monoclinic Mg6S7Se2TeZn4 (No. 6) was studied in HSE06, where its calculated band gap equals 2.0 eV.